{"formula": "Ti2AlN", "sg": "P63/mmc", "case": "interstitial Na", "xc": "RPBE on r2SCAN geometries", "remark": "not checked against measurements", "solution energy (against bulk Na) [eV]": 4.83}